Relaxed structures from a DFT study of Mo(CH2CHCH2)Cp(CO)2 adsorbed on Mo(321) precovered with 6.6 CO per nm²

They can include metastable forms and reference structures, such as a clean host or a free molecule. Learned potentials proposed many of the starting structures, and made any amorphous part.

A slab (C11Mo99O11), relaxed in rev-vdW-DF2 with the first 45 atoms held:
121
Lattice="13.6343 0 0 -5.9991 12.2436 0 0 0 25" pbc="T T F"
Mo 0 0 6
Mo 2.363 1.36 6
Mo 4.727 2.721 6
Mo 7.09 4.081 6
Mo 9.453 5.442 6
Mo -1.818 6.802 6
Mo 0.545 8.162 6
Mo 2.909 9.523 6
Mo 5.272 10.883 6
Mo 9.271 0.291 6.841
Mo 11.635 1.652 6.841
Mo 0.364 3.012 6.841
Mo 2.727 4.373 6.841
Mo 5.09 5.733 6.841
Mo 7.453 7.093 6.841
Mo -3.818 8.454 6.841
Mo -1.454 9.814 6.841
Mo 0.909 11.175 6.841
Mo 4.908 0.583 7.683
Mo 7.272 1.943 7.683
Mo 9.635 3.304 7.683
Mo -1.636 4.664 7.683
Mo 0.727 6.025 7.683
Mo 3.09 7.385 7.683
Mo 5.454 8.745 7.683
Mo 7.817 10.106 7.683
Mo -3.454 11.466 7.683
Mo 0.545 0.875 8.525
Mo 2.909 2.235 8.525
Mo 5.272 3.595 8.525
Mo 7.635 4.956 8.525
Mo 9.998 6.316 8.525
Mo -1.272 7.677 8.525
Mo 1.091 9.037 8.525
Mo 3.454 10.397 8.525
Mo 5.817 11.758 8.525
Mo 9.817 1.166 9.366
Mo 12.18 2.526 9.366
Mo 0.909 3.887 9.366
Mo 3.272 5.247 9.366
Mo 5.636 6.608 9.366
Mo 7.999 7.968 9.366
Mo -3.272 9.328 9.366
Mo -0.909 10.689 9.366
Mo 1.454 12.049 9.366
Mo 3.098 0.095 10.191
Mo 5.455 1.454 10.208
Mo 7.817 2.82 10.183
Mo 10.179 4.172 10.208
Mo -1.082 5.541 10.227
Mo 1.278 6.9 10.175
Mo 3.644 8.273 10.215
Mo 6.01 9.624 10.188
Mo -5.266 10.978 10.188
Mo 12.384 0.429 11.048
Mo 1.088 1.76 11.028
Mo 5.834 4.489 11.008
Mo -3.066 7.214 11.041
Mo 1.658 9.937 11.017
Mo 3.477 3.139 11.065
Mo 8.203 5.863 11.086
Mo -0.723 8.592 11.09
Mo 4.008 11.312 11.082
Mo 8.017 0.705 11.885
Mo 10.39 2.106 11.907
Mo -0.884 3.425 11.93
Mo 1.492 4.757 11.907
Mo 3.83 6.174 11.893
Mo 6.207 7.496 11.898
Mo 8.572 8.852 11.939
Mo -2.727 10.223 11.889
Mo -0.32 11.573 11.921
Mo 6.603 10.51 12.633
Mo 3.65 0.966 12.709
Mo 6.06 2.357 12.742
Mo 8.353 3.7 12.715
Mo 10.787 5.095 12.749
Mo -0.414 6.427 12.739
Mo 1.834 7.791 12.719
Mo 4.254 9.148 12.716
Mo -4.658 11.861 12.737
Mo 4.06 3.963 13.519
Mo -0.198 9.488 13.497
Mo 4.553 12.123 13.54
Mo 1.663 2.644 13.587
Mo 6.291 5.405 13.55
Mo 8.733 6.648 13.567
Mo 12.931 1.307 13.653
Mo -2.534 7.986 13.693
Mo 2.167 10.736 13.688
Mo 8.513 1.407 14.262
Mo 2.017 5.539 14.313
Mo -2.144 10.956 14.285
C 4.497 2.097 14.44
Mo -0.511 4.416 14.405
C 9.222 4.705 14.401
Mo 6.604 8.383 14.445
Mo 5.84 0.27 14.516
Mo 10.526 2.911 14.521
C -1.819 6.239 14.504
Mo 4.061 7.019 14.487
C 2.648 8.832 14.469
Mo 8.793 9.681 14.501
C 5.343 10.446 14.475
C -5.657 11.866 14.579
C 1.431 3.545 15.298
C 6.097 6.276 15.279
C -2.85 9.028 15.294
C 1.828 11.762 15.3
C 12.135 1.663 15.418
O 4.783 1.659 15.626
O 9.481 4.322 15.616
O -1.586 5.659 15.634
O 3.011 8.377 15.629
O 5.575 9.862 15.569
O 7.95 11.276 15.679
O 7.462 0.432 16.109
O 1.181 4.465 16.124
O 5.736 7.15 16.128
O -3.19 9.993 16.06
O 11.555 2.056 16.41

A slab (C11Mo99O11), relaxed in rev-vdW-DF2 with the first 45 atoms held:
121
Lattice="13.6343 0 0 -5.9991 12.2436 0 0 0 25" pbc="T T F"
Mo 0 0 6
Mo 2.363 1.36 6
Mo 4.727 2.721 6
Mo 7.09 4.081 6
Mo 9.453 5.442 6
Mo -1.818 6.802 6
Mo 0.545 8.162 6
Mo 2.909 9.523 6
Mo 5.272 10.883 6
Mo 9.271 0.291 6.841
Mo 11.635 1.652 6.841
Mo 0.364 3.012 6.841
Mo 2.727 4.373 6.841
Mo 5.09 5.733 6.841
Mo 7.453 7.093 6.841
Mo -3.818 8.454 6.841
Mo -1.454 9.814 6.841
Mo 0.909 11.175 6.841
Mo 4.908 0.583 7.683
Mo 7.272 1.943 7.683
Mo 9.635 3.304 7.683
Mo -1.636 4.664 7.683
Mo 0.727 6.025 7.683
Mo 3.09 7.385 7.683
Mo 5.454 8.745 7.683
Mo 7.817 10.106 7.683
Mo -3.454 11.466 7.683
Mo 0.545 0.875 8.525
Mo 2.909 2.235 8.525
Mo 5.272 3.595 8.525
Mo 7.635 4.956 8.525
Mo 9.998 6.316 8.525
Mo -1.272 7.677 8.525
Mo 1.091 9.037 8.525
Mo 3.454 10.397 8.525
Mo 5.817 11.758 8.525
Mo 9.817 1.166 9.366
Mo 12.18 2.526 9.366
Mo 0.909 3.887 9.366
Mo 3.272 5.247 9.366
Mo 5.636 6.608 9.366
Mo 7.999 7.968 9.366
Mo -3.272 9.328 9.366
Mo -0.909 10.689 9.366
Mo 1.454 12.049 9.366
Mo 3.096 0.092 10.181
Mo 5.457 1.452 10.205
Mo 7.819 2.82 10.189
Mo 10.178 4.177 10.205
Mo -1.076 5.543 10.224
Mo 1.281 6.905 10.177
Mo 3.648 8.274 10.227
Mo 6.012 9.63 10.204
Mo -5.275 10.981 10.214
Mo 12.383 0.427 11.043
Mo 1.088 1.762 11.038
Mo 5.831 4.481 11.001
Mo -3.069 7.213 11.041
Mo 1.663 9.939 11.02
Mo 3.473 3.14 11.057
Mo 8.201 5.86 11.076
Mo -0.72 8.597 11.097
Mo 4.002 11.304 11.069
Mo 8.017 0.705 11.887
Mo 10.395 2.095 11.904
Mo -0.88 3.432 11.93
Mo 1.496 4.762 11.918
Mo 3.836 6.178 11.894
Mo 6.21 7.485 11.907
Mo 8.581 8.877 11.905
Mo -2.727 10.219 11.889
Mo -0.321 11.573 11.921
Mo 3.638 0.958 12.687
Mo 8.347 3.686 12.715
Mo 10.786 5.078 12.745
Mo -0.408 6.434 12.732
Mo 1.841 7.802 12.723
Mo 4.272 9.173 12.729
Mo 6.564 10.51 12.733
Mo -4.643 11.87 12.727
Mo 6.042 2.342 12.751
Mo 4.063 3.975 13.511
Mo -0.208 9.486 13.494
Mo 4.552 12.173 13.536
Mo 1.694 2.644 13.614
Mo 6.284 5.339 13.558
Mo 8.716 6.676 13.553
Mo 12.961 1.286 13.664
Mo -2.522 7.99 13.686
Mo 2.193 10.757 13.676
Mo 8.505 1.408 14.288
Mo 2.029 5.564 14.316
Mo 6.75 8.259 14.289
Mo -2.165 10.942 14.291
C 4.35 2.083 14.433
Mo -0.511 4.387 14.393
C 9.184 4.731 14.401
Mo 5.818 0.282 14.503
Mo 10.533 2.954 14.523
C -1.811 6.228 14.488
Mo 4.102 7.069 14.476
C 2.717 8.875 14.463
Mo 8.811 9.75 14.492
C 7.716 11.754 14.515
C 1.443 3.581 15.305
C 6.08 6.283 15.256
C -2.854 9.014 15.297
C 1.737 11.76 15.275
C 12.24 1.85 15.42
C 4.759 11.325 15.399
O 4.672 1.612 15.599
O 9.439 4.322 15.611
O -1.597 5.642 15.617
O 3.064 8.42 15.631
O 7.856 11.207 15.658
O 7.455 0.452 16.101
O 1.248 4.503 16.139
O 5.758 7.227 16.06
O -3.181 9.963 16.087
O 11.655 2.256 16.407
O 4.906 10.876 16.453

A slab (C11Mo99O11), relaxed in rev-vdW-DF2 with the first 45 atoms held:
121
Lattice="13.6343 0 0 -5.9991 12.2436 0 0 0 25" pbc="T T F"
Mo 0 0 6
Mo 2.363 1.36 6
Mo 4.727 2.721 6
Mo 7.09 4.081 6
Mo 9.453 5.442 6
Mo -1.818 6.802 6
Mo 0.545 8.162 6
Mo 2.909 9.523 6
Mo 5.272 10.883 6
Mo 9.271 0.291 6.841
Mo 11.635 1.652 6.841
Mo 0.364 3.012 6.841
Mo 2.727 4.373 6.841
Mo 5.09 5.733 6.841
Mo 7.453 7.093 6.841
Mo -3.818 8.454 6.841
Mo -1.454 9.814 6.841
Mo 0.909 11.175 6.841
Mo 4.908 0.583 7.683
Mo 7.272 1.943 7.683
Mo 9.635 3.304 7.683
Mo -1.636 4.664 7.683
Mo 0.727 6.025 7.683
Mo 3.09 7.385 7.683
Mo 5.454 8.745 7.683
Mo 7.817 10.106 7.683
Mo -3.454 11.466 7.683
Mo 0.545 0.875 8.525
Mo 2.909 2.235 8.525
Mo 5.272 3.595 8.525
Mo 7.635 4.956 8.525
Mo 9.998 6.316 8.525
Mo -1.272 7.677 8.525
Mo 1.091 9.037 8.525
Mo 3.454 10.397 8.525
Mo 5.817 11.758 8.525
Mo 9.817 1.166 9.366
Mo 12.18 2.526 9.366
Mo 0.909 3.887 9.366
Mo 3.272 5.247 9.366
Mo 5.636 6.608 9.366
Mo 7.999 7.968 9.366
Mo -3.272 9.328 9.366
Mo -0.909 10.689 9.366
Mo 1.454 12.049 9.366
Mo 3.103 0.099 10.168
Mo 5.459 1.455 10.215
Mo 7.819 2.817 10.196
Mo 10.175 4.172 10.21
Mo -1.082 5.538 10.194
Mo 1.272 6.9 10.204
Mo 3.649 8.267 10.224
Mo 6.01 9.629 10.194
Mo -5.265 10.994 10.222
Mo 12.38 0.414 11.038
Mo 3.479 3.148 11.013
Mo 5.814 4.473 11.026
Mo -3.085 7.2 11
Mo 1.66 9.934 11.045
Mo 1.097 1.793 11.104
Mo 8.199 5.854 11.071
Mo -0.701 8.584 11.081
Mo 3.995 11.306 11.062
Mo 8.01 0.7 11.904
Mo 10.399 2.083 11.903
Mo -0.902 3.426 11.895
Mo 1.493 4.785 11.926
Mo 3.842 6.159 11.913
Mo 6.221 7.492 11.908
Mo 8.564 8.889 11.898
Mo -2.697 10.205 11.896
Mo -0.332 11.597 11.909
Mo 3.647 0.986 12.688
Mo 6.06 2.365 12.746
Mo 8.362 3.673 12.726
Mo 10.79 5.074 12.744
Mo -0.549 6.418 12.718
Mo 1.886 7.799 12.742
Mo 4.309 9.171 12.725
Mo -4.592 11.875 12.717
Mo 6.588 10.536 12.762
Mo 1.645 2.682 13.508
Mo 8.769 6.656 13.535
Mo -2.632 8.057 13.534
Mo 4.535 12.213 13.526
Mo 4.021 4.007 13.643
Mo 6.355 5.345 13.571
Mo -0.204 9.397 13.563
Mo 12.962 1.205 13.698
Mo 2.187 10.728 13.685
Mo 8.537 1.427 14.309
Mo -0.352 4.139 14.284
Mo 6.777 8.289 14.302
Mo -2.187 10.936 14.306
C 4.411 2.067 14.429
C 9.247 4.792 14.442
Mo 4.24 7.129 14.385
C 0.307 7.464 14.407
Mo 5.852 0.257 14.463
Mo 10.619 2.989 14.481
C 2.907 8.959 14.487
Mo 8.836 9.743 14.512
C 7.698 11.686 14.501
Mo 1.63 5.675 14.554
C -1.03 2.239 15.302
C 6.197 6.291 15.274
C -2.799 8.943 15.264
C 1.763 11.747 15.278
C 3.366 4.605 15.418
C 4.817 11.566 15.464
O 4.701 1.553 15.588
O 9.531 4.333 15.621
O 0.545 7.07 15.624
O 3.148 8.389 15.616
O 7.971 11.205 15.669
O 7.494 0.464 16.08
O -1.412 3.157 16.1
O 5.923 7.209 16.1
O -3.098 9.883 16.077
O 2.784 4.996 16.416
O 4.98 11.203 16.547

A slab (C21H10Mo100O13), relaxed in rev-vdW-DF2 with the first 45 atoms held:
144
Lattice="13.6343 0 0 -5.9991 12.2436 0 0 0 25" pbc="T T F"
Mo 0 0 6
Mo 2.363 1.36 6
Mo 4.727 2.721 6
Mo 7.09 4.081 6
Mo 9.453 5.442 6
Mo -1.818 6.802 6
Mo 0.545 8.162 6
Mo 2.909 9.523 6
Mo 5.272 10.883 6
Mo 9.271 0.291 6.841
Mo 11.635 1.652 6.841
Mo 0.364 3.012 6.841
Mo 2.727 4.373 6.841
Mo 5.09 5.733 6.841
Mo 7.453 7.093 6.841
Mo -3.818 8.454 6.841
Mo -1.454 9.814 6.841
Mo 0.909 11.175 6.841
Mo 4.908 0.583 7.683
Mo 7.272 1.943 7.683
Mo 9.635 3.304 7.683
Mo -1.636 4.664 7.683
Mo 0.727 6.025 7.683
Mo 3.09 7.385 7.683
Mo 5.454 8.745 7.683
Mo 7.817 10.106 7.683
Mo -3.454 11.466 7.683
Mo 0.545 0.875 8.525
Mo 2.909 2.235 8.525
Mo 5.272 3.595 8.525
Mo 7.635 4.956 8.525
Mo 9.998 6.316 8.525
Mo -1.272 7.677 8.525
Mo 1.091 9.037 8.525
Mo 3.454 10.397 8.525
Mo 5.817 11.758 8.525
Mo 9.817 1.166 9.366
Mo 12.18 2.526 9.366
Mo 0.909 3.887 9.366
Mo 3.272 5.247 9.366
Mo 5.636 6.608 9.366
Mo 7.999 7.968 9.366
Mo -3.272 9.328 9.366
Mo -0.909 10.689 9.366
Mo 1.454 12.049 9.366
Mo 3.115 0.119 10.187
Mo 5.483 1.471 10.193
Mo 7.842 2.823 10.196
Mo 10.19 4.175 10.216
Mo -1.077 5.536 10.207
Mo 1.272 6.883 10.171
Mo 3.626 8.257 10.185
Mo 6.013 9.621 10.211
Mo -5.265 10.985 10.193
Mo 3.468 3.164 11.036
Mo 8.178 5.856 11.05
Mo -3.098 7.193 11
Mo -0.688 8.581 11.037
Mo 1.651 9.931 11.031
Mo 4.003 11.268 11.025
Mo 12.384 0.41 11.099
Mo 1.108 1.788 11.077
Mo 5.838 4.511 11.051
Mo 10.405 2.036 11.886
Mo -0.89 3.383 11.9
Mo 3.845 6.167 11.885
Mo 6.196 7.519 11.887
Mo 8.584 8.835 11.948
Mo -2.692 10.229 11.878
Mo -0.3 11.557 11.941
Mo 8.045 0.681 11.953
Mo 1.482 4.786 11.952
Mo 6.106 2.394 12.641
Mo 3.761 1.081 12.68
Mo 10.762 5.06 12.698
Mo -0.566 6.435 12.665
Mo 1.775 7.753 12.713
Mo 4.191 9.156 12.706
Mo -4.606 11.88 12.711
Mo 8.474 3.712 12.754
Mo 6.644 10.482 12.765
Mo -2.459 8.066 13.426
Mo 4.018 4.029 13.648
Mo 8.774 6.769 13.62
Mo -0.187 9.465 13.62
Mo 4.514 12.064 13.623
Mo 12.909 1.181 13.687
Mo 1.629 2.557 13.672
Mo 6.464 5.39 13.67
Mo 2.161 10.68 13.715
Mo 4.207 7.008 14.291
Mo -2.269 11.105 14.283
C 2.409 0.611 14.389
Mo 8.407 1.711 14.406
C 4.766 2.239 14.438
Mo 10.941 2.752 14.358
Mo -0.528 4.304 14.372
Mo 1.691 5.609 14.406
Mo 6.428 8.405 14.399
C 2.597 8.65 14.426
Mo 6.02 0.365 14.464
Mo -4.59 9.58 14.489
C 5.125 10.267 14.489
C 7.807 11.343 14.453
C 7.354 3.755 14.623
H -2.012 6.129 14.909
C 10.276 0.776 15.292
C -2.073 8.926 15.336
O 7.371 12.165 15.346
C 3.382 4.561 15.435
C 8.659 7.714 15.504
C 1.419 11.205 15.468
O 2.671 0.17 15.576
O 4.984 1.722 15.595
C 0.869 2.587 15.555
C 6.112 5.884 15.594
O 2.95 8.112 15.566
O -1.116 9.796 15.625
O 5.346 9.763 15.636
O 7.408 3.102 15.698
C -1.551 5.616 15.839
H 10.427 4.264 16.015
H 0.193 6.905 15.961
O 7.737 8.547 16.023
C 11.539 4.272 16.084
C -0.105 5.844 16.056
O 9.964 1.621 16.171
Mo -3.089 7.461 16.209
O 0.825 11.661 16.425
O 2.867 4.95 16.455
O 0.685 2.519 16.711
O 6.042 5.989 16.761
H -1.745 3.741 16.982
H 0.303 5.381 16.965
H -4.127 9.752 17.879
C -3.664 8.778 18.025
C -2.261 8.521 18.132
H -1.469 9.263 18.06
H 8.206 7.398 18.162
C 9.283 7.537 18.183
C -2.089 7.129 18.332
C 10.256 6.514 18.351
H -1.137 6.617 18.438
H 10.05 5.454 18.479

A slab (C21H10Mo100O13), relaxed in rev-vdW-DF2 with the first 45 atoms held:
144
Lattice="13.6343 0 0 -5.9991 12.2436 0 0 0 25" pbc="T T F"
Mo 0 0 6
Mo 2.363 1.36 6
Mo 4.727 2.721 6
Mo 7.09 4.081 6
Mo 9.453 5.442 6
Mo -1.818 6.802 6
Mo 0.545 8.162 6
Mo 2.909 9.523 6
Mo 5.272 10.883 6
Mo 9.271 0.291 6.841
Mo 11.635 1.652 6.841
Mo 0.364 3.012 6.841
Mo 2.727 4.373 6.841
Mo 5.09 5.733 6.841
Mo 7.453 7.093 6.841
Mo -3.818 8.454 6.841
Mo -1.454 9.814 6.841
Mo 0.909 11.175 6.841
Mo 4.908 0.583 7.683
Mo 7.272 1.943 7.683
Mo 9.635 3.304 7.683
Mo -1.636 4.664 7.683
Mo 0.727 6.025 7.683
Mo 3.09 7.385 7.683
Mo 5.454 8.745 7.683
Mo 7.817 10.106 7.683
Mo -3.454 11.466 7.683
Mo 0.545 0.875 8.525
Mo 2.909 2.235 8.525
Mo 5.272 3.595 8.525
Mo 7.635 4.956 8.525
Mo 9.998 6.316 8.525
Mo -1.272 7.677 8.525
Mo 1.091 9.037 8.525
Mo 3.454 10.397 8.525
Mo 5.817 11.758 8.525
Mo 9.817 1.166 9.366
Mo 12.18 2.526 9.366
Mo 0.909 3.887 9.366
Mo 3.272 5.247 9.366
Mo 5.636 6.608 9.366
Mo 7.999 7.968 9.366
Mo -3.272 9.328 9.366
Mo -0.909 10.689 9.366
Mo 1.454 12.049 9.366
Mo 3.113 0.12 10.188
Mo 5.482 1.471 10.194
Mo 7.842 2.82 10.199
Mo 10.19 4.172 10.217
Mo -1.078 5.532 10.208
Mo 1.265 6.879 10.159
Mo 3.63 8.258 10.187
Mo 6.011 9.623 10.217
Mo -5.263 10.986 10.192
Mo 3.465 3.166 11.037
Mo 8.179 5.853 11.048
Mo -3.096 7.191 11
Mo -0.697 8.582 11.03
Mo 1.651 9.939 11.025
Mo 4 11.261 11.034
Mo 12.38 0.408 11.105
Mo 1.106 1.789 11.081
Mo 5.838 4.508 11.054
Mo 10.407 2.033 11.891
Mo -0.886 3.385 11.902
Mo 3.852 6.159 11.885
Mo 6.207 7.523 11.877
Mo 8.584 8.835 11.946
Mo -2.695 10.23 11.879
Mo -0.301 11.556 11.946
Mo 8.044 0.681 11.962
Mo 1.481 4.787 11.954
Mo 6.101 2.395 12.643
Mo 1.755 7.754 12.627
Mo 3.759 1.077 12.678
Mo 10.763 5.054 12.701
Mo -0.564 6.426 12.672
Mo -4.61 11.884 12.712
Mo 8.476 3.714 12.758
Mo 4.181 9.143 12.752
Mo 6.653 10.482 12.768
Mo -2.46 8.065 13.424
Mo 8.775 6.768 13.617
Mo -0.197 9.458 13.616
Mo 4.506 12.058 13.632
Mo 12.911 1.185 13.685
Mo 1.622 2.579 13.683
Mo 3.991 4.016 13.654
Mo 6.46 5.389 13.665
Mo 2.137 10.626 13.738
Mo 4.227 7.016 14.237
Mo -2.274 11.11 14.285
C 2.413 0.62 14.39
Mo 8.409 1.718 14.408
C 4.767 2.242 14.443
Mo 10.954 2.759 14.358
Mo -0.492 4.341 14.383
Mo 1.738 5.709 14.443
Mo 6.443 8.399 14.401
C 2.527 8.591 14.377
Mo 6.034 0.361 14.464
Mo -4.587 9.577 14.496
C 5.159 10.282 14.495
C 7.821 11.345 14.463
C 7.345 3.752 14.625
H -2.006 6.14 14.923
C 10.27 0.778 15.295
C -2.094 8.931 15.337
O 7.379 12.169 15.349
C 3.362 4.524 15.46
C 8.651 7.705 15.507
O 2.654 7.786 15.451
C 1.403 11.186 15.482
O 2.673 0.183 15.578
O 4.988 1.717 15.593
C 0.856 2.599 15.563
C 6.085 5.865 15.591
O -1.129 9.794 15.621
O 5.359 9.758 15.638
O 7.394 3.1 15.7
C -1.549 5.621 15.852
H 10.433 4.265 15.999
H 0.18 6.921 16.011
O 7.734 8.535 16.036
C -2.088 4.272 16.079
C -0.109 5.859 16.086
O 9.979 1.636 16.169
Mo -3.097 7.46 16.213
O 0.812 11.648 16.437
O 2.886 4.892 16.499
O 0.669 2.526 16.719
O 6.018 5.963 16.758
H -1.747 3.736 16.977
H 0.299 5.381 16.987
H -4.23 9.713 17.876
C -3.725 8.761 18.027
C -2.312 8.565 18.131
H -1.554 9.34 18.054
H 8.204 7.308 18.169
C 9.275 7.493 18.191
C -2.08 7.183 18.334
C 10.291 6.513 18.358
H -1.107 6.712 18.439
H 10.131 5.445 18.49

A slab (C21H10Mo100O13), relaxed in rev-vdW-DF2 with the first 45 atoms held:
144
Lattice="13.6343 0 0 -5.9991 12.2436 0 0 0 25" pbc="T T F"
Mo 0 0 6
Mo 2.363 1.36 6
Mo 4.727 2.721 6
Mo 7.09 4.081 6
Mo 9.453 5.442 6
Mo -1.818 6.802 6
Mo 0.545 8.162 6
Mo 2.909 9.523 6
Mo 5.272 10.883 6
Mo 9.271 0.291 6.841
Mo 11.635 1.652 6.841
Mo 0.364 3.012 6.841
Mo 2.727 4.373 6.841
Mo 5.09 5.733 6.841
Mo 7.453 7.093 6.841
Mo -3.818 8.454 6.841
Mo -1.454 9.814 6.841
Mo 0.909 11.175 6.841
Mo 4.908 0.583 7.683
Mo 7.272 1.943 7.683
Mo 9.635 3.304 7.683
Mo -1.636 4.664 7.683
Mo 0.727 6.025 7.683
Mo 3.09 7.385 7.683
Mo 5.454 8.745 7.683
Mo 7.817 10.106 7.683
Mo -3.454 11.466 7.683
Mo 0.545 0.875 8.525
Mo 2.909 2.235 8.525
Mo 5.272 3.595 8.525
Mo 7.635 4.956 8.525
Mo 9.998 6.316 8.525
Mo -1.272 7.677 8.525
Mo 1.091 9.037 8.525
Mo 3.454 10.397 8.525
Mo 5.817 11.758 8.525
Mo 9.817 1.166 9.366
Mo 12.18 2.526 9.366
Mo 0.909 3.887 9.366
Mo 3.272 5.247 9.366
Mo 5.636 6.608 9.366
Mo 7.999 7.968 9.366
Mo -3.272 9.328 9.366
Mo -0.909 10.689 9.366
Mo 1.454 12.049 9.366
Mo 3.112 0.115 10.197
Mo 5.478 1.475 10.193
Mo 7.838 2.821 10.192
Mo 10.188 4.176 10.204
Mo -1.075 5.54 10.207
Mo 1.273 6.892 10.172
Mo 3.629 8.251 10.195
Mo 6.007 9.619 10.22
Mo -5.26 10.987 10.184
Mo 8.178 5.854 11.04
Mo -3.095 7.195 11.001
Mo -0.7 8.581 11.04
Mo 1.651 9.929 11.02
Mo 4.004 11.27 11.034
Mo 12.387 0.401 11.088
Mo 1.116 1.791 11.075
Mo 3.478 3.167 11.062
Mo 5.836 4.509 11.067
Mo 8.046 0.694 11.934
Mo 10.388 2.033 11.881
Mo -0.898 3.39 11.883
Mo 1.48 4.782 11.928
Mo 3.84 6.169 11.912
Mo 6.182 7.505 11.89
Mo -2.692 10.219 11.877
Mo -0.308 11.557 11.936
Mo 8.59 8.832 11.952
Mo 3.756 1.063 12.685
Mo 6.108 2.382 12.663
Mo 8.478 3.71 12.728
Mo 10.768 5.067 12.697
Mo -0.564 6.43 12.673
Mo 1.762 7.779 12.702
Mo 4.172 9.144 12.732
Mo 6.658 10.47 12.74
Mo -4.594 11.853 12.731
Mo -2.476 8.099 13.446
Mo 12.88 1.196 13.574
Mo 8.804 6.721 13.592
Mo -0.152 9.456 13.614
Mo 1.62 2.509 13.663
Mo 3.99 4.012 13.685
Mo 6.428 5.393 13.692
Mo 2.146 10.774 13.676
Mo 4.56 12.04 13.651
Mo -0.496 4.252 14.343
Mo 1.795 5.566 14.287
Mo 6.47 8.397 14.34
Mo -2.222 11.065 14.287
C 2.488 0.597 14.435
Mo 8.465 1.707 14.398
Mo 10.929 2.791 14.355
C 2.496 8.784 14.434
Mo 5.99 0.341 14.479
C 4.846 2.238 14.457
Mo 4 7.035 14.472
C 5.152 10.185 14.457
C 7.809 11.629 14.457
C 7.39 3.768 14.602
Mo 8.935 9.504 14.574
H -1.87 6.168 14.963
C 10.36 0.786 15.317
C 0.672 2.335 15.448
C 5.642 5.875 15.438
C -1.987 8.91 15.355
C 8.689 7.57 15.51
C 1.524 11.337 15.468
O 2.758 0.163 15.608
O 5.026 1.724 15.624
C 3.255 4.008 15.555
O 2.809 8.291 15.602
O 5.381 9.677 15.613
O -1.024 9.767 15.639
O 8.018 11.167 15.615
O 7.47 3.106 15.672
C -1.414 5.598 15.851
H 0.408 6.782 15.944
H 10.493 4.332 16.02
C 0.043 5.74 16.039
O 7.708 8.315 16.029
C -2.029 4.287 16.083
O 10.025 1.652 16.168
Mo -3.032 7.461 16.221
O 5.083 6.275 16.438
O 0.924 11.748 16.44
O 0.425 2.143 16.585
O 3.009 3.982 16.7
H 0.448 5.241 16.932
H -1.696 3.722 16.965
H -4.362 9.617 17.881
C -3.772 8.714 18.026
H -1.659 9.48 18.028
C -2.347 8.642 18.113
H 8.296 7.118 18.195
C 9.347 7.393 18.203
C -1.988 7.286 18.315
C -3.188 6.508 18.364
H -0.974 6.903 18.402
H 10.384 5.432 18.506
